compound, symmetry, case, method, remark, result
"isolated Ta_ad on Ir(111) (biaxial tension, ε = 1.5%)", -, -, RPBE, the same calculation in r2SCAN+rVV10 missed its lab check on metal adatoms, "adatom adsorption energy, E_ads = E(slab+atom) − E(slab) − E(atom) -7.665 eV"
O vacancy holding one H in amorphous In-Ge oxide (In:Ge = 5:1), -, "EF at the CBM, chemical potentials referenced to ½O2 and ½H2", HSE06 (relaxed in HSE06), "a learned potential made the glass; not checked against measurements; some of its traps are shallow in r2SCAN, and may ionise in a larger cell", site-to-site standard deviation of the formation energy in charge state -1 0.71 eV
α-quartz GeO2, P3121, "P on Ge's site next to Y on Ge's site, charge +1, spin 1/2, about C1 symmetry", HSE06, "a lower, rearranged state exists", combined contribution of all germanium atoms to the net spin magnetisation -0.01 electrons; combined contribution of all oxygen atoms to the net spin magnetisation 1.02 electrons; combined contribution of all phosphorus atoms to the net spin magnetisation 0.00 electrons; combined contribution of all yttrium atoms to the net spin magnetisation -0.01 electrons
Hf0.5Zr0.5O2 in the tetragonal P42/nmc phase with 12.5% yttrium and 6.25% molybdenum substitution on the cation sublattice, -, "fully relaxed, single Hf13Zr13Y4Mo2O64 SQS", r2SCAN+rVV10, "not checked against measurements; the tetragonal cell is distorted, and is tetragonal only on average", orientationally averaged ε∞ 4.95
amorphous In-Ga-Zn oxide (In:Ga:Zn = 2:3:1), -, "O atom (bonded to 2 In, 1 Ga and 1 Zn; 2.83 Å from the defect) at interstitial H (charge -1; as H on metal; nearest metals Ga at 1.5 Å, Ga at 2.5 Å, Ga at 2.7 Å, In at 2.9 Å and In at 3.2 Å)", r2SCAN, such values missed their lab check; a learned potential made the glass; usually not the lowest form at this charge, electric quadrupole coupling constant C_Q of the O-17 nucleus 2.23 MHz; EFG asymmetry parameter η 0.54
dimerized Si0.5Ge0.5(100)-2×1 with one H adsorbed at each end of every dimer, -, "reaction Si-H* + MgCp2 → Si-Mg(C5H5)* + CpH (ligand exchange on a hydrogen-ended surface), periodic surface cell, 1.22 nm²", r2SCAN+rVV10, one random arrangement of the alloy, bond distance of the new Mg-Si bond in the product state 2.55 angstrom
"GaN(0001), with NH2 on three in four of the top Ga atoms and NH3 on the rest", -, "recoil ejection of NH3 from the surface, kick along the outward normal to the group NH3 as a whole, which has 1 N-Ga bond to the surface and whose N lies 0.55 Å below the highest atom, 1.05 nm² cell at 0 K", r2SCAN molecular dynamics, "not checked against measurements; may be off, as the trajectory didn't conserve energy well; the threshold for a recoil of one of its atoms alone could be quite different", min. recoil energy required for ejection 2.47 eV; threshold recoil energy / frozen-atom removal energy 1.05
"SiO2(101) (α-cristobalite, single SiOH: 4.9 nm⁻²)", -, "N atom (in C12H33N4Ti; bonded to 2 C and Ti; N-C 1.45 to 1.46 Å, N-Ti 1.90 Å; one of 2 alike) of reacted Ti(NEtMe)4 (turned into C12H33N4Ti (with H from the slab, on O)), coverage = 0.61/nm2", PBEsol ΔSCF on r2SCAN+rVV10 geometries, not checked against measurements; other products may be lower, core-level N 1s binding-energy shift (relative to N bonded to 2 C and Ti in gaseous Ti(NEtMe)4) 0.26 eV
wurtzite AlN, -, "Al-site Hf neighboring Al-site Si, q = -1, S = 1/2, approximate Cs symmetry", HSE06, -, combined contribution of all aluminum atoms to the net spin magnetisation 0.20 electrons; combined contribution of all hafnium atoms to the net spin magnetisation 0.37 electrons; combined contribution of all nitrogen atoms to the net spin magnetisation 0.27 electrons; combined contribution of all silicon atoms to the net spin magnetisation 0.16 electrons
monoclinic HfO2, #14, "Hf-site Al neighboring Hf-site Ta, most stable geometry for each charge state", HSE06, the supercell may bias an open shell's anisotropy; not checked against measurements, "change in defect formation energy at -1.5% volumetric strain under hydrostatic deformation, charge state -1, Fermi level at the VBM -105 meV; change in defect formation energy at +1.5% volumetric strain under hydrostatic deformation, charge state -1, Fermi level at the VBM 127 meV; change in defect formation energy at -2% biaxial strain in the (001) plane for charge state -1, with the Fermi level at the VBM -436 meV; change in defect formation energy at +2% biaxial strain in the (001) plane for charge state -1, with the Fermi level at the VBM 373 meV; ΔEf (q = -1, EF = E_VBM) at -1% strain under uniaxial stress along [100] -2 meV; ΔEf (q = -1, EF = E_VBM) at +1% strain under uniaxial stress along [100] 8 meV"
Rh, #225, "relaxed [111] tensile loading at a fixed hydrostatic pressure of 4 GPa, with the pressurized crystal as the stress and strain reference", r2SCAN, "run without spin, though a magnetic state lies lower at the highest stress; past the first instability in r2SCAN", bond length d of the most stretched Rh–Rh pair at a tensile strain of 10% 2.842 angstrom; bond length d of the most stretched Rh–Rh pair at a tensile strain of 12.5% 2.886 angstrom; bond length d of the most stretched Rh–Rh pair at a tensile strain of 15% 2.930 angstrom; bond length d of the most stretched Rh–Rh pair at a tensile strain of 17.5% 2.975 angstrom; bond length d of the most stretched Rh–Rh pair at a tensile strain of 20% 3.020 angstrom; bond length d of the most stretched Rh–Rh pair at a tensile strain of 22.5% 3.065 angstrom
amorphous Si3N4 with 4.3 NH2 and 4.3 NH per nm², -, "etch step (*N)3SiF + HF(g) + H2O(g) → (*N)2SiF2 + *NH + H2O(g) (HF breaking the Si-N back bond, with H2O as the proton's relay), at the Si that starts bonded to F at 1.61, N at 1.74, N at 1.74 and N at 1.75 Å, whose 1.74 Å bond breaks, 1.16 nm² cell", HSE06-D3(BJ)//r2SCAN+rVV10 with a CCSD(T) cluster correction, "not checked against measurements; one patch of a glass that a learned potential made; one site of one small amorphous model; the surface is metastable, as it has a lower form", "E_coads (both molecules before reaction, negative when bound) -1.41 eV"